Calculated properties

* Sr2MnO2Cl2 (I4/mmm): PET-OMat-S (machine-learned potential) lowest optical phonon at the zone centre (negative if imaginary) 80.30 cm⁻¹